Calculated properties

Calculations on monoclinic TiNb2TaO8 [Pm] with GGA-PBE yield a minimum distance from O to its nearest neighbors of 1.938 Å and a longest O–neighbour distance in the first coordination sphere of 2.152 Å.
With rSCAN, we obtain for zincblende silicon carbide (-2% biaxial strain in the (111) plane) an energy relative to the unstrained structure of 17.69 meV atom⁻¹ and a mean biaxial stress (tension positive) of -13.54 GPa.